First-principles data

When gaseous In(OAc)3 (name: tris(acetato)indium) is calculated with ωB97X-D3(BJ), the In Hirshfeld charge is 0.75 e and the Hirshfeld charge on each acetato ligand is -0.25 e.
When Cu replacing Sn in romarchite (SnO) (with the pure elements as reservoirs) is calculated with r2SCAN+rVV10 with HSE06 band edges (remark: an unsure finite-size correction; not checked against measurements), the formation energy for E_F in the middle of the band gap is 1.55 eV and the q minimizing the formation energy E_f(q) at E_F = E_g/2 above the VBM is 0.00 e.
We ran r²SCAN on the Σ5 (790)/(11 -3 0)[001] asymmetric tilt grain boundary in bcc W and found that its r_max of interstitial sites (site centre to nearest nucleus) is 2.19 Å.
When the reaction between surface-bound ZnF and H that leaves Zn and HF adsorbed on the (110) plane of molybdenum is calculated with rev-vdW-DF2 (remark: this method missed its lab check; probably too high; only an estimate, as no saddle converged), the transition-state energy relative to the separately adsorbed reactants is 1.58 eV.
When O_i near the a-SiO2/a-InGaZnO4 interface (1.7 Å into the amorphous InGaZnO4 from interface 2, bonded to 1 O at charge +2, bonded to 1 Ga + 1 In + 1 Zn at charge -2) is calculated with r²SCAN (remark: one site in one model; a metastable level in HSE06; the glass itself may hold the carrier; not converged with the cell's size; the same calculation in HSE06 missed its lab check), the E_t − E_v (0/-1), a-InGaZnO4 is 1.35 eV and the E_t − E_v (-1/-2), a-InGaZnO4 is 0.70 eV.
When splitting of chemisorbed Si2Cl6 into adsorbed SiCl2SiCl3 and a chlorine adatom on Si-terminated Mo3Si(110) is calculated with RPBE//rev-vdW-DF2 (remark: DFT didn't follow the whole path), the TS energy vs. gas-phase reactant is 1.06 eV.
We ran HSE06 on wurtzite Al0.67Sc0.33N doped with 8.33% Lu on the cation sites (stress-free, one quasi-random Al28Sc16Lu4N48 cell) and found that its longitudinal acoustic velocity along c (open circuit) is 7.76 km/s.
We ran r2SCAN with semicore states on an O atom (bonded to 3 In and 1 Zn at 2.02 to 2.35 Å) in amorphous InGaZnO_x (In/Ga/Zn molar ratio 2/2/1) (defect-free, quenched sample 6) (remark: such values missed their lab check; a learned potential made the glass) and found that its C_Q(¹⁷O) is -1.89 MHz.